According to DFT (PBEsol), a neutral Cu interstitial in 4H-ZnS in P63mc (32-atom cell) has a computed max. energy gap near EF of 1.692 eV and a computed HOMO-LUMO energy gap ΔEHL of 0.000 eV. When undoped ZnS (4H, P63mc) is measured, the band gap is 3.85 eV.
At the DFT (PBE) level, tetragonal LuSiGeNbO8 in I-4m2, No. 119 shows an E_form of -2.6 eV atom⁻¹.
According to DFT (PBE), C substituting for N (site 2 of 4) in α-Si3N4 in P31c (1 in 16) has a substitution energy E_sub of 3.0 eV.
At the DFT-LDA level, cubic Ga4P3N in P-43m, No. 215 shows an atomic volume of 17 Å^3/atom.
According to DFT-LDA, a two-dimensional crystal of 2H-tungsten telluride in P6_3/mmc, No. 194 (2 layers) has an ionisation energy of 4.9 eV.
At the DFT (PBE) level, the (001) surface of theta-Al2O3 in C2/m (11.0 Å film) shows a surface formation energy of 1.4 J m⁻². As measured, Al2O3 (phase not stated) has a mean surface energy of 0.905 J/m² (polycrystal).
At the PET-OMat-S (machine-learned potential) level, cubic CrRu2Si in Fm-3m, No. 225 (remark: not the ground state) shows an atomic volume of 13 Å^3/atom.
According to HSE06 hybrid DFT, a two-dimensional crystal of MgFeClI2Br has a maximum local spin moment of 3.608 μ_B.
At the CHGNet 0.3.0 (machine-learned potential) level, the (10-10) surface of hexagonal FeTe in P63/mmc (14.3 Å film) shows a surface formation energy of 0.3 J m⁻².
According to DFT (PBE), the (0001) alpha-quartz germanium oxide surface (7.7 Å film) has an ionisation energy of 8.2 eV.
According to DFT (PBE), the (0001) surface of geikielite (magnesium metatitanate) (14.0 Å film) has an average nearest-neighbor distance ⟨dNN⟩ of 1.878 Å, a z_max − z_min of the slab's atomic positions of 12.65 Å and a minimum interatomic distance of 1.754 Å.
At the RPBE level, the neutral H interstitial in monoclinic Rb2MnTe2 in C2/c, No. 15 (30-atom cell) shows a net spin magnetic moment per cell of 29 μ_B and a maximum local spin moment of 4.368 μ_B.
At the rSCAN level, the (001) orthorhombic W2MoSi6 surface in C222, No. 21 (13.3 Å film) shows a workfunction of 4.3 eV.
According to r2SCAN meta-GGA, a neutral vacant Al site in rhombohedral GaAlO3 in R32, No. 155 (40-atom cell) has a net spin magnetic moment per cell of 3 μ_B and a maximum local spin moment of 0.531 μ_B.
According to r2SCAN meta-GGA, the (100) orthorhombic ZrTiSn2 surface in Pmn2_1, No. 31 (8.5 Å film) has a workfunction of 3.9 eV.
According to r2SCAN+rVV10, the (010) orthorhombic Mg2ZnO3 surface in Immm, No. 71 (4.3 Å film) has a surface formation energy of 1.2 J m⁻².
According to RPBE, monoclinic Sc5InN6 in C2/m, No. 12 has an electron effective mass m* of 0.33 m0.
According to DFT (PBEsol), the (100) orthorhombic WMoN2 surface in Imm2, No. 44 (4.3 Å film) (remark: doubtful: it includes the strain energy of another functional's geometry) has a surface formation energy of 2.5 J m⁻².
At the DFT (PBEsol) level, the (11-20) surface of Pb5S2Se2Te in R-3m (8.6 Å film) shows an E_vac − E_CBM of 3.6 eV.
At the PET-OMat-S (machine-learned potential) level, the (110) tetragonal IrPtCoAl3 surface in P4mm, No. 99 (8.1 Å film) shows a surface formation energy of 1.7 J m⁻².
At the MACE-MPA-0 (machine-learned potential) level, a neutral S-on-Se antisite (site 2 of 3) in trigonal W2SSe3 in P3m1, No. 156 (24-atom cell, from the pure elements) (remark: doubtful: it includes the strain energy of another functional's geometry) shows an E_f of -0.4 eV.
At the DFT (PBE) level, B2 AlPd in Pm-3m, No. 221 shows an atomic volume of 15 Å^3/atom.
According to PBE+D3(BJ), P substituting for Se in SnWS3Se in P3m1 (1 in 4) has a computed HOMO-LUMO energy gap ΔEHL of 0.000 eV.
According to DFT (PBEsol), AgInSe2 in P3m1 (remark: doubtful) has an average electron speed at the Fermi level of 2.521 10⁵ m/s.